DFT results

[strained cells' levels (r²SCAN, without spin-orbit coupling)] MgIn2SnO6 [Ibca], temperature: 300, bands: hse06, carriers: electrons, doping: 19: electron deformation potential = 5.3 eV